| crystal | system | functional | remark | result |
|---|---|---|---|---|
| surface-fluorinated α-Al2O3(0001), 15.3 F nm⁻² | top Al atom (originally bonded to 3 O and 3 F) carrying 2 OCH3 (the surface has 2 F fewer), 1.37 nm² cell | r²SCAN+rVV10 | a state may be metastable | atomic charge of Al from Bader analysis 2.60 e; net Bader charge of all ligands -1.69 e; outward displacement of the Al atom 0.04 Å; bond length from the Al atom to its nearest bonded surface atom 1.78 Å; no. of Al-surface bonds left 4 |
| non-crystalline AlF3 | top Al atom (originally bonded to 5 F), 1.39 nm² cell | r²SCAN+rVV10 | one site of one small amorphous model | atomic charge of Al from Bader analysis 2.64 e; bond length from the Al atom to its nearest bonded surface atom 1.80 Å |